Calculated properties

* process S(O)2(OH)(OOH) + Si2H6 → H2SO4 + SiH2(OH)(SiH3) in the aqueous phase, undissociated solutes at 1 mol L⁻¹ in pure water, no explicit solvent molecules: r2SCAN-D4/SMD//B3LYP-D4 (remark: checked against only a few measurements) ΔG_rxn at 25 °C -415.6 kJ/mol
* GaP, Ru_Ga, global-minimum configuration found for each charge state: r2SCAN (remark: not checked against measurements) relaxation volume in charge state 0 -4.1 Å^3, min. slope of formation energy vs. (001) biaxial tensile strain across orientational variants of the defect, charge 0 -10 meV/%, biaxial strain coefficient of the defect formation energy ((001) plane, tensile positive), highest value over all orientations, charge state 0 44 meV/%, minimum ∂E_form/∂ε over orientations, uniaxial tension along [110] with lateral relaxation, charge state 0 -38 meV/%, dE_f/dε for uniaxial stress ∥ [110] (ε > 0 in tension, q = 0, max. over orientations) 28 meV/%
* monoclinic ZrO2, Sc_Zr-V_O, charge 0, spin 1/2, on the O site with 3 Zr at a mean 2.09 Å, about C1 symmetry, nucleus: Zr with 6 O at 2.04 to 2.26 Å, with the most spin: HSE06 site spin magnetisation (Voronoi-cell integration) 0.315 electrons, local s-channel spin population (PAW-sphere projection) 0.029 electrons, PAW-sphere p spin population of the atom 0.007 electrons, d-projected spin magnetization within the atom's PAW sphere 0.123 electrons, N_f↑ − N_f↓ in the atom's PAW sphere 0.001 electrons
* W_i in a-SiCN:H ([H] = 21 at.%), +4 charge state, Fermi level at the middle of the gap, averaged over supercells using the most stable site in each: r2SCAN+rVV10 on r2SCAN geometries (remark: not checked against measurements; the glass is a bond-switching model; the guest binds to a flaw of the glass in some cells; the glass settled further in some cells) solution energy referenced to bulk W 6.93 eV, solution energy with a gas-phase W atom as reference -1.42 eV
* Ge in Fd-3m, C dopant on the Ge lattice site at the Shockley partial with 90° between its line and Burgers vector, Burgers vector 1/6⟨112⟩, line along ⟨110⟩, glide plane (111), core structure: glide set, with the single-period reconstruction, one defect per 16.1 Å of line: HSE06 on r2SCAN geometries (remark: not checked against measurements; an electronic state is unsure) most stable charge state at the dislocation core with the Fermi level at mid-gap 0.00 e, stable q (bulk site, E_F − E_V = E_g/2) 0.00 e
* Ru in P63/mmc, free-standing (11-20) nanofilm (thickness 0.68 nm), 5 atomic planes, ordered array of 5 F adatoms per nm² on the upper surface: RPBE on rescaled r2SCAN geometries (remark: this method missed its lab check on elements' work functions) mean work function φ (upper and lower surfaces) 4.92 eV
* InGaZnO4 (amorphous, low density, 4.75 g/cm³), Zn atom (neighbours O at 1.93, 1.96, 2.08 and 2.14 Å; nearest metal In at 3.08 Å; 1.91 Å from the defect) at an O vacancy (charge +2; the missing O was bonded to 1 In, 1 Ga and 2 Zn; nearest metals Zn at 1.9 Å, Ga at 2.2 Å, In at 2.6 Å, Zn at 2.7 Å and Zn at 3.0 Å): HSE06 ΔSCF on r2SCAN geometries (remark: not checked against measurements; a learned potential made the glass; includes a lasting rearrangement of the glass; without the cell's charged background, about 0.2 eV higher per unit of positive charge) ΔE_B(Zn 2p) with respect to the pristine-film Zn average 0.04 eV
* Sn-substituted AlN (P63mc, Al-site dopant fraction 2.78%, dopant concentration 1.3×10²¹ cm⁻³), periodic charge-neutral doping, pristine r2SCAN lattice constants, SOC not included: HSE06 on r2SCAN geometries (remark: not checked against measurements; the conduction band edge is ill-defined) dopant-induced shift of the lowest split conduction-band-edge level in the minority spin channel -0.617 eV, spectral weight w of the lowest-lying sublevel of the minority-spin conduction-band edge 60 %, doping-induced conduction-band-edge shift ΔE_c for the second-lowest split component (minority spin) 0.516 eV, spectral weight of the next-to-lowest minority-spin level formed by the splitting of the bottom of the conduction band 39 %
* rearranged form of bare monoclinic HfO2(001), then modified (O replaced by S: 0.9 per nm²), recoil ejection of HfS from the surface, kick along the outward normal to the group HfS as a whole with ligands that it shared with its neighbours, which has 5 Hf-O and 2 S-Hf bonds to the surface and whose Hf lies 0.88 Å below the highest atom, 1.06 nm² cell at 0 K: RPBE on r2SCAN geometries (remark: not checked against measurements) energy to remove a neutral HfS fragment to infinity without any relaxation 20.48 eV
* a-GaZnO (Ga:Zn = 1:5), O atom (bonded to 4 Zn; 2.87 Å from the defect) at interstitial H (charge -1; as H on metal; nearest metals Zn at 1.6 Å, Zn at 1.7 Å, Zn at 2.7 Å, Zn at 2.9 Å and Zn at 3.0 Å): r2SCAN (remark: such values missed their lab check; a learned potential made the glass; usually not the lowest form at this charge; includes a lasting rearrangement of the glass) nuclear quadrupole coupling constant C_Q of ¹⁷O -1.95 MHz, quadrupole asymmetry parameter η 0.17
* unsupported (100) thin film of fluorite-structured CeO2 (Fm-3m) with 6 cation layers, clean film held at +2% biaxial lattice strain: one-shot HSE06 on r2SCAN+rVV10 orbitals and geometries (remark: not checked against measurements; one-shot gaps come out too wide in this compound; the k-mesh can miss a band edge) EA (bulk band edge, mean of both faces) 3.67 eV
* reaction Ir(MeCp)(chd)* → Ir(MeCp)* + chd* on Ir(211) precovered with 5.5 H per nm², 1.82 nm² cell, chd: 1,3-cyclohexadiene: r2SCAN+rVV10//rev-vdW-DF2 (remark: the same calculation in rev-vdW-DF2 missed its lab check on clean surfaces' barriers; the clean surface's value is doubtful) E_TS(covered) − E_TS(clean), both relative to the gas phase 1.24 eV
* In on Ti's site in amorphous Ru50Ti50, mean over sites: PBEsol on r2SCAN geometries (remark: not checked against measurements; a learned potential made the glass; only 1 site gave a value) substitutional defect formation energy (bulk In and bulk Ti reservoirs) 1.02 eV
* ordered Hf0.5Zr0.5O2 in Pc, Al_Zr-W_Hf, polar orthorhombic phase, Hf and Zr in alternate (001) planes, charge +2, spin 1/2, about C1 symmetry, nucleus: Zr with 7 O at 2.05 to 2.53 Å, 2.53 Å from the atom with the most spin: PBEsol on HSE06 geometries (remark: the isotropic part lacks core polarization) b(⁹¹Zr) (axial hf coupling, A∥ = a + 2b) -0.75 MHz
* β-phase Si3N4 (0001) surface with areal densities of 6.0 NH2/nm² and 6.0 NH/nm², band of the Hf-N stretch of NH2 bonded to Hf (the higher in wavenumber of 2 such; one mode per cell) at the reacting site after the step N-HfCl2(NH2)* + NH3 → N-HfCl(NH2)2* + HCl (earlier: HfCl4 binds at N-H and loses Cl as HCl, then NH3 replaces the grafted group's Cl with NH2, releasing HCl), cell covering 1.5 square nanometres: r2SCAN+rVV10 (remark: the product may have lower forms; less sure, as it couples to atoms that were held) fraction of the band's vibrational character from the assigned motion 67 %
* oxygen vacancy (V_O) in amorphous indium gallium zinc oxide with In:Ga:Zn = 4:1:1, mean across 7 O positions with 4-fold coordination by In: HSE06 (remark: a learned potential made the glass; probably too shallow; leaves out levels buried in the valence band; some of its traps are shallow in r2SCAN, and may ionise in a larger cell) E_d − E_C (filled KS defect level), q = 0 -0.91 eV
* NiAl in Pm-3m, shear plane (110), shear direction [1-10], remaining stresses zero: r2SCAN relative change in shear-plane spacing at 21% shear strain 2.1 %, relative change in shear-plane spacing at 24.5% shear strain 2.5 %, relative change in shear-plane spacing at 28% shear strain 2.9 %, relative change in shear-plane spacing at 31.5% shear strain 3.4 %, relative change in shear-plane spacing at 35% shear strain 4.0 %, relative change in shear-plane spacing at 38.5% shear strain 4.7 %
* InP in F-43m, As on In's site at the P core of the 90° Shockley partial, Burgers vector 1/6⟨112⟩, line along ⟨110⟩, glide plane (111), core structure: glide set, with the double-period reconstruction, one defect per 16.7 Å of line: dielectric-dependent r2SCAN hybrid on r2SCAN geometries (remark: the same calculation in r2SCAN missed its lab check in Si) binding energy to the dislocation (positive = attractive) for a mid-gap Fermi level, charge state 0 at the core and +1 in the bulk 1.05 eV
* low-density amorphous SiO2, one NO molecule: transition-state theory on rev-vdW-DF2 on r2SCAN+rVV10 geometries (remark: not checked against measurements; the glass is a bond-switching model; the search can miss sites where the gas takes an electron or reacts; uncertain by an order of magnitude or more; a real film may be far more permeable; in some cells what the saddle joins is unconfirmed, or the top is approximate, as no saddle converged) log10 P (P in mol m⁻¹ s⁻¹ Pa⁻¹, dilute gas, 25 °C, median of 5 cells) -12.2, log10 P (P in mol m⁻¹ s⁻¹ Pa⁻¹, dilute gas, 200 °C, median of 5 cells) -12.7, log10 P (P in mol m⁻¹ s⁻¹ Pa⁻¹, dilute gas, 400 °C, median of 5 cells) -13.0, log10 P (P in mol m⁻¹ s⁻¹ Pa⁻¹, dilute gas, 900 °C, median of 5 cells) -13.0
* an N vacancy near the interface of pseudomorphic Al0.5Ga0.5N on GaN(0001), 4.1 Å into the Al0.5Ga0.5N from interface 2, the N face, (000-1), of GaN against Al0.5Ga0.5N, at a site bonded to 2 Al + 2 Ga: HSE06 (remark: one site in one model) integrated spin density in charge state +1 0.00 Bohr magnetons, minimum Ga–Ga distance across the vacancy (q = +1) 3.09 Å
* α-AlF3(01-12) with one added AlF3 unit, ligand transfer F* + Zn(CH3)2 → CH3* + ZnF(CH3), which hands CH3 to the added Al atom (originally bonded to 5 F), 1.92 nm² cell: r2SCAN+rVV10 (remark: not checked against measurements) ΔE_min of the bound states found relative to the separated reactants -1.80 eV, ΔE_reaction, most strongly bound state found to noninteracting products 2.49 eV
* an O vacancy holding one H in amorphous In-Sn oxide (In:Sn = 5:1): HSE06 (remark: a learned potential made the glass; not checked against measurements; in r2SCAN it would probably ionise first at most sites) std. dev. of the lowest single-hop energy barrier over sites, H migration among metal sites, charge state +1 0.56 eV
* a-InGaZnO (In:Ga:Zn = 3:2:1), O atom (neighbours Ga at 1.81 Å (which has 4 O), Ga at 1.88 Å (5 O), In at 2.10 Å (6 O); 3.45 Å from the defect) at an O vacancy holding one H (charge +1; as H on metal; the missing O was bonded to 3 In and 1 Ga; nearest metals In at 2.1 Å, In at 2.3 Å, In at 2.3 Å, Ga at 2.4 Å and Ga at 3.7 Å): LAK ΔSCF on r2SCAN geometries (remark: not checked against measurements; a learned potential made the glass; without the cell's charged background, about 0.2 eV higher per unit of positive charge) ΔE_B(O 1s) with respect to the pristine-film O average -0.83 eV
* nitrogen vacancy near the Si3N4/GaN(1-100) interface, 3-coordinated site (all Si) in amorphous Si3N4, 2.5 Å away from interface 2: HISS (remark: one site in one model; the same calculation in HSE06 missed its lab check) +1/0 CTL relative to the GaN VBM 3.50 eV
* Eu-doped antipolar orthorhombic Pbca Hf0.5Zr0.5O2 with 12.5% Eu on the cation sites and 3.12% charge-compensating O vacancies on the O sites, stress-free, Hf14Zr14Eu4O62 SQS supercell, one configuration: r2SCAN+rVV10 effective CN of O 3.3, mean O bond length 2.147 Å
* the gas-phase abstraction Ni(tmeda)Cl2 + NH2 → Ni(CH3N(CH3)CH2CHN(CH3)CH3)Cl2 + NH3, tmeda: tetramethylethylenediamine: ωB97M-V//ωB97X-D3(BJ) (remark: spin-contaminated) Eckart tunneling coefficient of the highest-lying transition state at 100 °C 2.2, Eckart tunneling coefficient of the highest-lying transition state at 200 °C 1.6, Eckart tunneling coefficient of the highest-lying transition state at 300 °C 1.4, Eckart tunneling coefficient of the highest-lying transition state at 400 °C 1.3
* a-InGaZnO (In:Ga:Zn = 2:3:1), In atom (bonded to 6 O at 2.09 to 2.45 Å), defect-free quenched configuration #5: HSE06 on r2SCAN geometries (remark: such values missed their lab check, which had only other elements; a learned potential made the glass) quadrupole coupling constant C_Q of ¹¹⁵In 282 MHz
* gaseous ZnMe(OSiH3), name: methyl(siloxo)zinc: binary-encounter-Bethe (BEB) theory on G0W0 levels//ωB97X-D3(BJ) (remark: not checked against measurements) Maxwell-averaged electron ionisation rate coefficient ⟨σv⟩ at T_e = 2 eV 2.1e-16 m³/s, Maxwell-averaged electron ionisation rate coefficient ⟨σv⟩ at T_e = 3 eV 2e-15 m³/s, Maxwell-averaged electron ionisation rate coefficient ⟨σv⟩ at T_e = 5 eV 1.4e-14 m³/s, Maxwell-averaged electron ionisation rate coefficient ⟨σv⟩ at T_e = 10 eV 7.6e-14 m³/s
* ordered ZnSe0.25S0.75 in P-43m, Ge_S, ordered alloy: r2SCAN with HSE06 band edges (remark: the host's gap may be too narrow) charge-state transition level (+/0) referenced to the VBM 0.84 eV, charge-state transition level (+/0) under the CBM 2.19 eV, charge-state transition level (0/-) referenced to the VBM 1.83 eV, charge-state transition level (0/-) under the CBM 1.21 eV, charge-state transition level (-/2-) referenced to the VBM 2.52 eV, charge-state transition level (-/2-) under the CBM 0.51 eV
* Si(111), with one Cl on each top Si atom, etch step (*Si)3SiCl + NH3(g) → (*Si)3Si(NH2) + HCl(g) (NH3 replacing Cl), 1.15 nm² cell: transition-state theory on RPBE//r2SCAN+rVV10 (remark: r2SCAN+rVV10 missed its lab check on barriers) log10 of the rate of passage through the TS in s⁻¹ per free site from the gas-phase reactant at 1 Torr and 25 °C -25.6, log10 of the rate of passage through the TS in s⁻¹ per free site from the gas-phase reactant at 1 Torr and 250 °C -14.1, log10 of the rate of passage through the TS in s⁻¹ per free site from the gas-phase reactant at 1 Torr and 600 °C -7.8
* heavily doped BP (F-43m) with 1.56% substitution of B by Si ([Si] = 6.7×10²⁰ cm⁻³), periodic charge-neutral doping, pristine r2SCAN lattice constants, SOC not included: TASK on r2SCAN geometries (remark: the same calculation in HSE06 missed its lab check) calculated doping-induced band gap change between the host-like band edges -0.049 eV
* elementary step Al(C2H5)2(Cp)* -> Al(C2H5)2* + (Cp)* on the Al/Ru-terminated RuAl(110) slab: harmonic transition-state theory on RPBE//rev-vdW-DF2 (remark: an adsorbate's ring lies on the surface, and has nearly left its metal) log10 of the forward rate coefficient in s⁻¹ at 200 °C 12.8, log10 of the forward rate coefficient in s⁻¹ at 300 °C 13.1, log10 of the forward rate coefficient in s⁻¹ at 400 °C 13.1